wurtzite ZnO in P63mc, P on Zn's site, charge +3, no free-carrier scattering, 1e20 defects/cm³ | r²SCAN + T-matrix and Boltzmann transport (remark: this method missed its lab check on dopants that give free carriers; the longest shear waves are probably too slow) | mean phonon-defect scattering rate from the mass change alone (0.5 THz): 0.0034 ns⁻¹ | mean phonon-defect scattering rate from the mass change alone (1 THz): 0.048 ns⁻¹
substrate-free 1L 2H-MoS2 with one Y adatom | dielectric-dependent range-separated hybrid r²SCAN (remark: a further charge may be stable) | most stable charge with Fermi level in mid gap: 1 e | highest stable charge: 2 e | lowest stable charge: -1 e
substitutional Br on the Si site 4.5 Å below the Mo/Si-terminated (110) surface of tetragonal MoSi2 | rev-vdW-DF2 | height of Br above the clean surface's top atoms: -4.50 Å | displacement of Br from the lattice site: 0.05 Å | distance from Br to the nearest Mo: 2.59 Å | distance from Br to the nearest Si: 2.74 Å | Bader charge of Br: -0.50 e | largest displacement of a host atom: 0.18 Å
Rh (metallic rhodium) in Fm-3m, cubic, C bound to a monovacancy, C neighboring 5 Rh, incl. vacancy formation, μ_C from CH4 with H2 as product | r²SCAN+rVV10 on rescaled r²SCAN geometries (remark: not checked against measurements) | solution energy (without zero-point energy): 3.70 eV | solution energy (with zero-point energy from r2SCAN): 3.13 eV